Calculated properties

compound; system; method; remark; result
gaseous S(OH)(OiPr); name: hydroxo(isopropoxo)sulfur; ωB97M-V//ωB97X-D3(BJ); -; "S 3p share of the orbital emptied by vertical ionization 78 %; O 2p share of the orbital emptied by vertical ionization 15 %; root-mean-square radius of the orbital emptied by vertical ionization 1.5 Å"
MgO in the B1 (NaCl) phase; (001)-oriented film under -1% biaxial strain, space group I4/mmm, pseudocubic axes with a ≤ b, single domain, 0 K, constant strain; PBEsol; "not checked against measurements; r2SCAN+rVV10 misses the rise in permittivity seen in real (Be,Mg)O films"; "mean static permittivity 9.79; static permittivity normal to the film 11.2; static permittivity along a 9.08; static permittivity along b 9.08; static permittivity along c 11.2"
AlEt3 adsorbed on amorphous HfO2 with 6.7 OH per nm²; 0.84 intact molecules per nm²; HSE06-D3//r²SCAN+rVV10; "not checked against measurements; one small patch, and a learned potential made the glass; counts from the monomer, though the vapour can be largely dimers"; adsorption energy (negative if bound) -2.13 eV
wurtzite ZnO; complex formed by fluorine replacing oxygen and magnesium replacing zinc (F(O)–Mg(Zn)), charge +1, atom: Mg with 3 O at 1.93 to 1.94 Å and 1 F at 1.97 Å, part of the defect; r²SCAN ΔSCF; "such values missed their lab check, which had only other elements; the frozen core may make Mg's shifts 10 to 20% too large"; "core-level Mg 2p binding-energy shift (relative to Mg on Zn's site at charge 0) 0.97 eV; initial-state part of the Mg 2p shift (relative to Mg on Zn's site at charge 0) 0.88 eV; final-state (screening) part of the Mg 2p shift (relative to Mg on Zn's site at charge 0) 0.09 eV"
an intermediate of the gas-phase ligand exchange Cu(iPr-amd) + BH3 → CuH + BH2N(C(CH3)(NCH(CH3)2))(CH(CH3)2); "singlet, with both the old and the new bonds; iPr-amd: N,N'-diisopropylacetamidinate"; ωB97M-V//ωB97X-D3(BJ); not checked against measurements; enthalpy at 298 K relative to the separated reactants -252.9 kJ/mol
fifth transition state in the aqueous cleavage of the Si-N bond of Si(NH2)3-NH2 (a cluster model of silicon nitride) by H3PO4 with H3O⁺; "3 further explicit waters, etchant at 1 mol/L, its parts already together, associative path; at this point: Si-N breaks"; ωB97M-V/SMD//B3LYP-D4; -; "Si-N Wiberg bond order (bond to the leaving group) 0.08; intrinsic atomic orbital charge on the central Si 1.82 e; intrinsic atomic orbital charge on the leaving N -0.86 e"
wurtzite-type AlN with scandium substituted on 4.17% of the cation sites; zero stress, one Al₄₆Sc₂N₄₈ special quasirandom structure (SQS); r²SCAN+rVV10; -; "volume per cation site 21.03 Å³; c/a ratio 1.596; mean internal parameter u 0.3826"
W lattice-matched in-plane to an Ta(100) substrate; 2-ML overlayer; r²SCAN+rVV10; -; "work function 4.13 eV; shortest distance from the first layer to substrate Ta 2.86 Å; Bader charge per atom of the first layer -0.25 e; magnitude of the top layer's Hirshfeld spin moment per atom 0.49 μB; top layer's d-band centre relative to the Fermi level 0.09 eV"
Cu₂O(100) with 5.6 bridging OH/nm² (model of native copper oxide); "reaction O-H* + HfCl4 → O-HfCl3* + HCl at a full inhibitor layer of (dimethylamino)trimethylsilane (bound by SiMe3(NMe2) + H* → SiC3H9* + C2H7N; 2.8 per nm²), less one molecule per cell,, 1.43 nm² supercell"; r²SCAN+rVV10; -; "Bader charge of the reacting O atom at the transition state -1.21 e; Bader charge of the reacting H atom at the transition state 0.43 e; Bader charge of the reacting Hf atom at the transition state 2.52 e; Bader charge of the reacting Cl atom at the transition state -0.43 e"
metal-insulator-metal stack (amorphous HfO₂, TaN(001) electrodes); model's 16 Ta atoms bonded to five N and one O in the electrode in a stack; PBEsol on r²SCAN geometries; "atoms' shifts narrowly missed their lab check; one small model of the interface"; "mean initial-state Ta 4f binding-energy shift (relative to the mean line inside the electrode) 0.03 eV; lowest initial-state Ta 4f binding-energy shift (relative to the mean line inside the electrode) -0.20 eV; highest initial-state Ta 4f binding-energy shift (relative to the mean line inside the electrode) 0.25 eV"
wurtzite GaN; phosphorus replacing nitrogen (P(N)), charge 0, atom: Ga with 3 N at 1.94 Å and 1 P at 2.20 Å, 2.2 Å from the defect; r²SCAN; -; "Bader charge of Ga (ground state) 1.43 e; change in the Bader charge of Ga (from the perfect crystal) -0.18 e"
Ir growth on Ir(111) by thermal ALD with (EtCp)Ir(chd)–NH₃–H₂ cycles; doses: 10 Pa for 2 s then 100 Pa for 10 s then 100 Pa for 10 s, with 5 s purges, chd: 1,3-cyclohexadiene; a mean-field microkinetic model on r²SCAN+rVV10//rev-vdW-DF2 (worse than guessing on published processes); "this model missed its lab check; the model has no sink for the precursor's carbon, so any that stays limits growth; no growth of Ir; that may be false, as this functional puts deposition too far uphill"; "net Ir growth per cycle (100 °C) 0.00 atoms/nm²; net Ir growth per cycle (200 °C) 0.00 atoms/nm²; net Ir growth per cycle (300 °C) 0.14 atoms/nm²"